Simulation summary

AgNiSbS3 [P212121] / r²SCAN / mean atoms-in-molecules (AIM) charge on Ag: 0.44 e / mean atoms-in-molecules (AIM) charge on Ni: 0.56 e / mean atoms-in-molecules (AIM) charge on Sb: 1.18 e / mean atoms-in-molecules (AIM) charge on S: -0.73 e